Simulation summary

- NbWS2Se2, two-dimensional crystal, isotropic in-plane strain of +4.5%: CHGNet 0.3.0 (machine-learned potential) total energy per atom referenced to zero strain 38.18 meV/atom, mean in-plane 2D stress (positive = tensile) 4.062 N/m